bcc Mo(110) / D022 Al3Hf(112) junction, bottom-to-top order, commensurate at 12:3 surface unit cells, ≤0.8% strain, close-packed directions aligned
functional: LAK + Landauer transport
remark: the same calculation in r2SCAN missed its lab check on sharp joins of pure metals; an idealized interface
RA product: 1.88 fΩ m²
mean probability of electron backscattering into the lower Mo for incidence from that side: 72.7 %
mean electron reflection probability, upper Al3Hf side: 39.2 %
ballistic Landauer conductance per unit area: 0.2982 ×10¹⁵ S/m²

amorphous phase of In-Ga-Zn-O with 2:1:1 cation stoichiometry, In atom (neighbours O at 2.12, 2.15, 2.23, 2.23, 2.24 and 2.33 Å; nearest metal Zn at 2.89 Å; 4.93 Å from the defect) at an O vacancy (charge +1; the missing O was bonded to 1 In, 1 Ga and 1 Zn; nearest metals Ga at 1.6 Å, In at 2.3 Å, Zn at 2.6 Å, Ga at 3.4 Å and Zn at 3.5 Å)
functional: r2SCAN
remark: not checked against measurements; a learned potential made the glass; this method's Ga and In couplings were 30 to 70% too small in two measured radicals; the isotropic part lacks core polarization; this form is never the stable one in HSE06
¹¹⁵In hyperfine tensor average (Axx + Ayy + Azz)/3: 64.9 MHz
¹¹⁵In hyperfine coupling tensor principal component (smallest in magnitude): 62.8 MHz
¹¹⁵In HFCC (intermediate-magnitude principal component): 63.2 MHz
A_max(¹¹⁵In) (hyperfine principal value of largest magnitude): 68.8 MHz

EtOH adsorbed on α-cristobalite SiO2(101) with 4.9 Si-CH3 per nm², coverage 0.61 per nm², intact
functional: CCSD(T)-corrected RPA+rSE//r2SCAN+rVV10
remark: not checked against measurements
adsorbate binding energy Eb (more negative = stronger binding): -0.37 eV

reaction CHCHCH* + O* → CHCHC* + OH* on the Rh(211) surface
functional: RPBE//rev-vdW-DF2
barrier height from the separately adsorbed reactants: 1.21 eV

ZnGaInO4 (P2/m), defect pair of a nitrogen substitutional on oxygen and a tungsten substitutional on indium, cation-ordered structure, lowest-energy configuration for each charge state
functional: HSE06
remark: not checked against measurements
ΔV_rel (q = +1, EF = EV): 0.7 Å3
relaxation volume for q = +1, EF at the CBM: 4.4 Å3

clean Al(110) surface after uptake of 6.7 I atoms/nm², removal of one surface atom as AlI3(g), in-plane supercell area: 0.90 nm2
functional: rev-vdW-DF2//r2SCAN+rVV10
remark: not checked against measurements; an upper bound
energy cost of removal at the easiest site found, with any ligands abstracted from the surface: 1.61 eV

the aqueous cleavage of the Ge-Ge bond of GeH2F-GeH3 (a cluster model of germanium) by HF2⁻, 3 further explicit waters, etchant at 1 mol/L, associative path
functional: ωB97M-V/SMD//B3LYP-D4
remark: this method missed its lab check; the change with temperature is unreliable; ωB97M-V's barriers for Ge and SiGe are far above those from measured etch rates
activation free energy at 80 °C (largest rise from the reactants or any earlier minimum): 140.0 kJ mol⁻¹
log10 of the per-bond transition state theory rate in s⁻¹ at 80 °C in 1 M etchant: -7.8

gas-phase reaction ZnMe2(NHMe2) → ZnMe2 + HNMe2
functional: a collision-limit estimate on ωB97M-V//PBE0-D3(BJ)
remark: not checked against measurements; at the collision or kT/h limit
log10 of the upper limit to the high-pressure-limit rate constant (s⁻¹) at 300 °C: 13.1